At the r2SCAN+rVV10 level, an unsupported 4-cation-layer (100) slab cleaved from ferroelectric o-HfO2 (Pca21) (without surface passivation, polar axis along [001]) (remark: not checked against measurements; the k-mesh can miss a band edge) shows an ionisation energy (mean of both faces) of 7.65 eV, an electron affinity (mean of both faces) of 3.31 eV and a calculated band gap (counting any surface states) of 4.35 eV.

According to B2GP-PLYP-D3(BJ)//ωB97X-D3(BJ), the gas-phase dissociation GeHMe3 → GeMe3 + H (remark: not checked against measurements) has a bond dissociation energy at 0 K of 3.57 eV.

According to optB88-vdW on rev-vdW-DF2 geometries, an ordered monolayer of the amine C18H39N (R-NH2 → RNH2*, R = octadecyl) on bare Cu(111) (remark: not checked against measurements; a small difference, which magnifies errors) has a reaction energy per added molecule (on going from 3.64 to 4.55 per nm², negative if favourable) of -2.5 eV and a reaction energy per added molecule (on going from 4.55 to 5.21 per nm², negative if favourable) of -2.3 eV.

At the RPBE on r2SCAN+rVV10 geometries level, one Hf atom on free-standing monolayer h-BN with a six-atom hole (one ring) (remark: the same calculation in r2SCAN+rVV10 missed its lab check) shows a binding energy (at its deepest site, against the free atom, positive if bound) of 7.63 eV and an energy relative to an adatom on the pristine sheet (at its deepest site) of -7.51 eV.

According to r2SCAN+rVV10//rev-vdW-DF2, SiHCl3 adsorbed on Si-terminated IrSi(011) (axes b < a < c) (remark: the same calculation in rev-vdW-DF2 missed its lab check on binding energies) has a harmonic free energy of adsorption at 10 Pa (200 °C) of 0.63 eV, a harmonic free energy of adsorption at 10 Pa (300 °C) of 0.87 eV and a harmonic free energy of adsorption at 10 Pa (400 °C) of 1.10 eV.

At the scalar-relativistic r2SCAN level, an isolated pair of neutral Mg and Ti atoms (lowest electronic state found) shows an energy of the next electron configuration found above the lowest (1.5 Å apart) of 0.06 eV, an energy of the next electron configuration found above the lowest (1.6 Å apart) of 0.04 eV, an energy of the next electron configuration found above the lowest (1.8 Å apart) of 0.52 eV, an energy of the next electron configuration found above the lowest (2 Å apart) of 0.56 eV, an energy of the next electron configuration found above the lowest (2.2 Å apart) of 0.34 eV and an energy of the next electron configuration found above the lowest (2.4 Å apart) of 0.22 eV.

At the r2SCAN on r2SCAN+rVV10 geometries level, a free-standing (101) film of 6 cation layers cut from rutile (P42/mnm) TiO2 (in-plane lattice relaxed, with areas as cut, bare) (remark: not checked against measurements) shows a surface energy (mean of both faces) of 1.24 J/m² and a magnitude of the difference between its faces' vacuum levels of 0.00 eV.

According to PW6B95-D3(BJ)//ωB97X-D3(BJ), the product complex for the gas-phase ligand-exchange reaction MoO2Cl2 + AlH(CH3)2 → MoH(O)2Cl + Al(CH3)2Cl (multiplicity: singlet) (remark: not checked against measurements) has an enthalpy at 298 K relative to the separated reactants of -155.2 kJ/mol.

At the PBEsol on r2SCAN geometries level, a single interstitial Ir atom in a-Ta40W35Si25 (optimized from starting points in the largest free-volume pockets, avg. over sites) (remark: the same calculation in r2SCAN missed its lab check; a learned potential made the glass; other atoms move most in some hops; the glass settled further at some sites; single hops understate the barrier to diffusion) shows a barrier of the easiest single hop of 1.26 eV and a solution energy at the easiest hop's saddle (against bulk Ir) of 0.88 eV.

At the scalar-relativistic r2SCAN level, an isolated pair of neutral Co and Pd atoms (lowest electronic state found, relative to the separate atoms) (remark: not checked against measurements; r2SCAN's free Co atom has a configuration that isn't the lowest in CCSD(T)) shows an interaction energy (1.5 Å apart) of 9.069 eV, an interaction energy (1.6 Å apart) of 4.574 eV, an interaction energy (1.8 Å apart) of -0.229 eV and an interaction energy (2 Å apart) of -2.013 eV.

At the rev-vdW-DF2 level, the reaction CH3CH2CH2C* → CH3CH2CHC* + H* on Ni/Si-terminated NiSi(111) (remark: not checked against measurements) shows a reaction energy (each species adsorbed separately) of -0.32 eV.

According to r2SCAN+rVV10 with spin–orbit coupling, In_Ge point defect in unsupported puckered 2D GeS (remark: such values missed their lab check) has a transition level above valence band (+1/0) of 0.28 eV, a transition level below conduction band (+1/0) of 1.68 eV, a transition level relative to the vacuum level (+1/0) of -5.06 eV, a transition level above valence band (0/-1) of 0.96 eV, a transition level below conduction band (0/-1) of 0.99 eV and a transition level relative to the vacuum level (0/-1) of -4.37 eV.

According to rev-vdW-DF2, RhCp(CO)2 adsorbed on Rh(111) (remark: this method missed its lab check) has an adsorption energy (negative if bound) of -3.17 eV and a formation energy (against Rh(s), CH4(g), H2O(g) and H2(g)) of 6.98 eV.

According to LAK + Boltzmann transport with a constant relaxation time, orthorhombic In4 Rh2 Zr5 (Pbam, no. 55) (r2SCAN-optimized geometry with lattice parameters c < a < b) (remark: the same calculation in r2SCAN missed its lab check on Hall coefficients for a constant mean free path; so anisotropic that a polycrystal's value can lie far from the mean) has an ordinary weak-field Hall coefficient at 295 K (negative if electron-like) (field along a) of -7.36 ×10⁻¹⁰ m³/C, an ordinary weak-field Hall coefficient at 295 K (negative if electron-like) (field along b) of -3.27 ×10⁻¹⁰ m³/C, an ordinary weak-field Hall coefficient at 295 K (negative if electron-like) (field along c) of -3.28 ×10⁻¹⁰ m³/C and an ordinary weak-field Hall coefficient at 295 K (negative if electron-like) (averaged over directions) of -4.64 ×10⁻¹⁰ m³/C.

At the HSE06-D3(BJ)//r2SCAN+rVV10 level, the reaction GaCl3(g) + H* → GaCl2* + HCl(g) (exchange with a surface group; the molecule's Cl atom bonds to the surface group's H atom, and the rest of the molecule stays on the surface) at a surface Al atom on AlN(0001):H (H on 3 of every 4 surface atoms, 1.00 nm² slab cell) (remark: not checked against measurements) shows an adsorption energy before reaction (negative if bound) of -2.34 eV.

According to r2SCAN+rVV10 with PBEsol's Born charges and ε∞, anatase TiO2:In (2 In replacing Ti, 1 O vacancy, 8-formula-unit cell) (minimum-energy configuration among those examined, no residual stress, sp. gr. P1, anatase parent-cell axes (a ≤ b), monodomain at constant strain and 0 K) (remark: this method missed its lab check; the anatase cell is probably only metastable; the anatase cell is partly reconstructed) has a mean static permittivity of 25.0, a static permittivity along a of 22.5, a static permittivity along b of 31.0 and a static permittivity along c of 21.6.

According to HSE06-D3(BJ)//r2SCAN+rVV10 with a CCSD(T) cluster correction, the etch step (*O)3Ti(OH) + HF(g) → (*O)3TiF + H2O(g) (HF replacing OH; Ti in place of the reacting Si atom) on α-cristobalite SiO2(101) at a single-silanol coverage of 4.9 groups/nm² (cell area 1.63 nm²) (remark: not checked against measurements) has a reaction energy (from the separated reactants to the separated products) of -0.36 eV, a reaction energy (from the separated reactants to the adsorbed products, before desorption) of -1.05 eV and a desorption energy of the gaseous product of 0.69 eV.

According to RPBE on r2SCAN geometries, Ag at an Ta site in a-Cu50Ta50 (mean value over the sites sampled) (remark: the same calculation in r2SCAN missed its lab check; a learned potential made the glass; only 2 sites gave a value; sites were chosen for an easy hop of the host's atom) has an activation energy of the vacancy hop relative to Ta's own (barrier difference less binding) of -0.33 eV.

At the HSE level, an O atom (bonded to 3 Hf at 2.00 to 2.21 Å; 0.3 Å from the defect's centre; 4.3 Å into the amorphous HfO2 from the interface) at an O vacancy (charge +2; 4.4 Å into the amorphous HfO2 from the interface) in a stack of amorphous HfO2 on amorphous In3GaZn2O8 (remark: one small model of the interface; includes a wider rearrangement of the stack; atoms move off their sites; the defect has rebonded away from its first site) shows an intrinsic-atomic-orbital (IAO) charge of O (ground state) of -0.80 e.

According to r2SCAN ΔSCF on r2SCAN+rVV10 geometries, a C atom (bonded to H and 2 N) of intact adsorbed imidazole on Si(100)-(2×1) with two Cl atoms per dimer, one at each end (coverage 0.85 × 10¹⁴ cm⁻²) (remark: not checked against measurements; a bond of the surface opens; less sure, as electrons probably drifted into a level that the hole pulls down) has a core-level C 1s binding-energy shift (relative to C bonded to H and 2 N in gaseous imidazole) of 0.77 eV and a final-state (screening) part of the C 1s shift (relative to C bonded to H and 2 N in gaseous imidazole) of -2.31 eV.

According to harmonic transition-state theory on optB88-vdW//rev-vdW-DF2, SiHCH3* → SiCH3* + H* on the Si-terminated tetragonal WSi2(112) surface (remark: the same calculation in rev-vdW-DF2 missed its lab check on barriers; the barrier may be too low, as DFT didn't follow the whole path) has a log10 of the forward rate constant in s⁻¹ (200 °C) of 7.4, a log10 of the forward rate constant in s⁻¹ (300 °C) of 8.4, a log10 of the forward rate constant in s⁻¹ (400 °C) of 9.1 and a log10 of the backward rate constant in s⁻¹ (300 °C, per site at unit coverages) of 6.4.

According to rev-vdW-DF2, CCN(ads) → C2(ads) + N(ads) on Si-terminated PtSi(011) (axes b < a < c) (remark: the surface itself rearranges) has a C-N distance in the transition state (breaking bond) of 2.16 Å, a magnitude of the transition state's imaginary frequency (rigid slab) of 296 cm-1, a net Bader charge on the adsorbate in the transition state of -2.56 e and a zero-point correction to the forward barrier of -0.10 eV.

At the DD-PBE0 on HSE06 geometries level, Va_In in zinc-blende indium(III) phosphide (F-43m, no. 216) (charge 0, spin 1/2, about Cs symmetry, nucleus: P with 3 P at 2.25 Å, part of the defect, 5.2 Å from the atom with the most spin) (remark: a lower, rearranged state exists; the state is in doubt) shows a net spin on the atom (in its Voronoi cell) of 0.001 electrons.

At the LAK level, CsCl-type MgAu (r²SCAN geometry) shows a product ρλ of resistivity and mean free path (constant mean free path) of 8.78 ×10⁻¹⁶ Ω m².

According to RPBE, Al (Fm-3m) (in uniaxial strain normal to (100), lateral lattice held) (remark: past the first instability in r2SCAN) has a true tensile stress (at 42% tensile strain) of 11.3 GPa.

According to r²SCAN, the Al_Ga-O_i associate in monoclinic IGZO (P2/m, no. 10) (Ga and Zn ordered in rows, charge +2, atom: Al with 5 O at 1.77 to 1.99 Å, part of the defect) has a Bader charge of Al (ground state) of 2.50 e.

At the transition-state theory on rev-vdW-DF2//r2SCAN+rVV10 level, the reaction O-H* + SnBr4 → O-SnBr3* + HBr (first ligand exchange) on hydroxylated β-Ga2O3(010), with 5.8 terminal OH and 5.8 bridging OH per nm² (1.37 nm² cell) (remark: r2SCAN+rVV10 missed its lab check on barriers; a higher saddle may lie on the way; a lower path may exist; the products lie above the transition state) shows a log10 of the rate constant of crossing the barrier in s⁻¹ (from the adsorbed state, 400 °C) of 3.6.

At the GGA-PBEsol level, a single Mo adatom on the Ta(110) surface alloy with 25 at.% Pb in the outermost layer (remark: the same calculation in r2SCAN+rVV10 missed its lab check on metal adatoms; the adatom is metastable, as it's lower once it enters or rearranges the surface; the added element's arrangement is assumed) shows an adsorption energy from the free atom (negative if bound) of -5.103 eV.

According to rev-vdW-DF2, the reaction CHCHCHCHCHO* + O* → CCHCHCHCHO* + OH* on Ni(111) has a C-H distance in the transition state (breaking bond) of 1.43 Å, a H-O distance in the transition state (forming bond) of 1.29 Å, a magnitude of the transition state's imaginary frequency (rigid slab) of 1640 cm-1, a net Bader charge on the adsorbate in the transition state of -1.64 e and a zero-point correction to the forward barrier of -0.14 eV.

At the HSE06 on r2SCAN+rVV10 geometries level, wurtzite Al0.75Sc0.25N with 16.7% La on the cation sublattice (zero stress, single Al28Sc12La8N48 SQS, homogeneous polarization switching via the nonpolar h-BN-like phase) shows a calculated band gap (at the transition state) of 2.31 eV.

At the DD-PBE0 on HSE06 geometries level, Ga on As's site in zinc-blende GaAs (F-43m) (charge -1, spin 1/2, about C3v symmetry, nucleus: As with 4 Ga at 2.45 Å, 7.96 Å from the atom with the most spin, mean of 3 alike) (remark: rough, as it's sensitive to the k-mesh) shows a quadrupole coupling eQVzz/h of ⁷⁵As of -6.44 MHz.

At the binary-encounter-Bethe (BEB) theory on Hartree-Fock orbitals with an ωB97M-V threshold level, gaseous VO(OiPr)3 (name: triisopropoxooxovanadium) (remark: not checked against measurements; Hartree-Fock's electronic state may differ from DFT's) shows a total electron-impact ionization cross section at 70 eV of 30.7 Å², a total electron-impact ionization cross section at 100 eV of 30.8 Å², a total electron-impact ionization cross section at 200 eV of 25.5 Å², a total electron-impact ionization cross section at 500 eV of 15.5 Å² and a total electron-impact ionization cross section at 1000 eV of 9.50 Å².